Pb2GaTaN4 (P4mm); MACE-MPA-0+D3(BJ) (machine-learned potential); formation energy -0.24 eV per atom